AlN, Cr incorporated on the Al sublattice (CrAl), charge 0, spin 3/2, about Cs symmetry, nucleus: Cr with 4 N at 1.95 to 1.98 Å, part of the defect and with the most spin by HSE06 hybrid DFT (remark: transition-metal guests' couplings missed their lab check; the orbital term is left out, and may be large) -> smallest-magnitude principal value of the ⁵³Cr hyperfine tensor 16.8 MHz, middle ⁵³Cr hyperfine tensor eigenvalue (ordered by absolute value) 18.4 MHz, largest-magnitude principal value of the ⁵³Cr hyperfine tensor 31.0 MHz, core spin-polarisation contribution to the ⁵³Cr Fermi contact term 51.3 MHz